{"compound": "amorphous gallium-zinc oxide (1:5 Ga:Zn)", "system": "Zn atom (bonded to 4 O; 2.67 Å from the defect) at interstitial H (charge +1; as a hydroxyl; nearest metals Zn at 2.5 Å, Ga at 2.5 Å, Zn at 2.5 Å, Zn at 2.6 Å and Zn at 2.7 Å)", "method": "LAK on r2SCAN geometries", "remark": "such values missed their lab check; a learned potential made the glass", "⁶⁷Zn NMR quadrupolar coupling parameter C_Q [MHz]": 32.7}
{"compound": "iridium monosilicide (IrSi)", "space_group": "Pnma, no. 62", "system": "MnP structure, setting with c > a > b", "method": "r²SCAN", "net Bader charge of Ir on the site with 6 Si and 2 Ir nearest neighbors [e]": -1.32, "net Bader charge of Si on the site with 6 Ir and 2 Si nearest neighbors [e]": 1.32}
{"compound": "bare, unpassivated (0001) surface of the α polymorph of Al2O3", "system": "Sn atom (bonded to 3 Cl, and to 2 O of the surface) of intact adsorbed SnCl4, 0.73 nm⁻² coverage", "method": "r2SCAN ΔSCF on r2SCAN+rVV10 geometries", "remark": "not checked against measurements; partly dissociated, with a bond stretched by over 18%; at best metastable, as a reacted form is lower", "Sn 3d5/2 XPS shift due to initial-state effects, relative to Sn with 4 bonded Cl neighbors in SnCl4 vapor [eV]": -1.05}
{"compound": "w-aluminum nitride", "system": "phosphorus-for-aluminum substitution, charge -2, Cs symmetry, atom: the defect's P, with 2 N and 2 Al as neighbours", "method": "HSE06 at r2SCAN's lattice", "largest wavenumber from the one-atom partial Hessian (rest of the lattice frozen) [cm⁻¹]": 407}
{"compound": "decomposition of surface-bound MoBr4 to surface-bound MoBr3 and Br on Mo(110) with 23.2 coadsorbed B atoms per nm²", "system": "supercell area of 1.12 nm²", "method": "r2SCAN+rVV10//rev-vdW-DF2", "remark": "the same calculation in rev-vdW-DF2 missed its lab check on clean surfaces' barriers; no saddle was found on the path", "Ea,app along the proposed path (gas-phase reactant as reference) [eV]": -1.08}
{"compound": "m-HfO2(010) sandwiched by W(110) electrodes", "system": "O atom (bonded to 3 Hf at 2.07 to 2.16 Å; 4.0 Å from the defect's centre; 4.4 Å into the monoclinic HfO2(010) from the electrode's outer plane) at C on O's site (1.4 Å outside the electrode's outer plane) in a stack", "method": "LAK ΔSCF on r2SCAN geometries", "remark": "atoms' shifts narrowly missed their lab check; one small model of the interface; atoms move off their sites", "O 1s core-level shift relative to the same atom in the defect-free structure [eV]": -0.11}
{"compound": "reaction TiI4(g) + 5 SiH4(g) → TiSi2(s) + 3 SiH3I(g) + 11/2 H2(g) + 1/2 I2(g)", "method": "rev-vdW-DF2", "remark": "this method missed its lab check, putting depositions too far uphill", "ΔE_rxn (electronic) [eV]": 0.46, "reaction free energy ΔG(T = 200 °C, pi = 1 bar for each gas) [eV]": -1.24, "reaction free energy ΔG(T = 300 °C, pi = 1 bar for each gas) [eV]": -1.56, "reaction free energy ΔG(T = 400 °C, pi = 1 bar for each gas) [eV]": -1.90}
{"compound": "amorphous In-Ga oxide (In:Ga = 1:2)", "system": "O atom (bonded to 1 In and 2 Ga; 3.05 Å from the defect) at an O vacancy holding one H (charge +1; as H on metal; the missing O was bonded to 2 In and 1 Ga; nearest metals Ga at 1.9 Å, In at 2.7 Å, Ga at 3.0 Å, Ga at 3.2 Å and In at 3.2 Å)", "method": "r²SCAN", "remark": "such values missed their lab check; a learned potential made the glass", "C_Q(¹⁷O) [MHz]": 4.03, "η (EFG)": 0.37}
{"compound": "amorphous phosphosilicate with a 1:8 phosphorus-to-silicon atom ratio (represented by Si32P4O74)", "system": "reaction P-O + CH3OH → P-OCH3 + H-O of one molecule with one P-O bond, one representative site, d(P–O) = 1.58 Å, ∠P–O–P = 132°, attacked P bound to 4 O, leaving O to 2 P", "method": "r2SCAN+rVV10", "remark": "the glass is a bond-switching model", "zero-point contribution to the precursor-state energy (referenced to the gas-phase molecule and pristine glass) [eV]": 0.11, "ΔZPE of reaction (vs. free molecule + bare glass) [eV]": 0.09}
{"compound": "prereaction complex for the ligand exchange Hf(C2H5)2F2(g) + Zn(C2H5)2(g) → Hf(C2H5)3F(g) + Zn(C2H5)F(g)", "system": "spin singlet", "method": "PW6B95-D3(BJ)//ωB97X-D3(BJ)", "remark": "not checked against measurements", "ΔH(298 K) relative to separated reactants [kJ mol⁻¹]": -31.0}
{"compound": "α-cristobalite SiO2(101) surface with 4.9 single silanol groups per nm²", "system": "band of the O-H stretch of hydrogen-bonded OH bonded to Hf and Si (one mode per cell) at the reacting site before the step O-HfCl3* + H → O-HfCl2* + HCl (earlier: HfCl4 binds at O-H and loses Cl as HCl), 1.6 nm² surface cell", "method": "PBEsol", "remark": "such values missed their lab check in r2SCAN+rVV10", "harmonic vibrational wavenumber ν̃ [cm⁻¹]": 3267}
{"compound": "amorphous In-Ga-Zn-O (In:Ga:Zn = 1:3:2)", "system": "Ga atom (bonded to 4 O at 1.80 to 1.86 Å) (the lower in coupling of 2 such), pristine, quenched model 6", "method": "HSE06 on r2SCAN geometries", "remark": "such values missed their lab check; a learned potential made the glass", "⁷¹Ga quadrupolar coupling constant C_Q [MHz]": -10.8}